FrTl$_{3}$I$_{4}$ (No. 65) was studied in DFT (r2SCAN), where its a-axis lattice constant equals 10.35 Å, its unit cell dimension b equals 14.56 Å and its cell parameter along the c axis equals 5.126 Å.